DFT results

Compound & Case & Theory & Remark & Mean ICOHP per Cl-Ga bond, added Cl with 1 Ga neighbors [eV] & Mean Cl-Ga bond order (ICOBI) for added Cl bonded to 1 Ga \\
\hline
GaN(0001) with 3.8 × 10¹⁴ HCl/cm² adsorbed on an initial termination of 75% Ga–OH and 25% Ga–H$_2$O & 1.05 nm² cell & r²SCAN+rVV10 & a rebuilt layer, which a real surface needn't reach; from a provisional projection; the polar slab has an unscreened field; the starting surface has a lower form & -6.87 & 0.87 \\